First-principles data

Cl-doped Σ3 (112)[1-10] symmetric tilt grain boundary of fcc Ir, solute on the Ir site 1.1 Å away from the interface plane, boundary area of 0.72 nm² per solute atom | r²SCAN (remark: this method missed its lab check) | solute binding energy relative to a substitutional site in bulk Ir, negative if bound -0.86 eV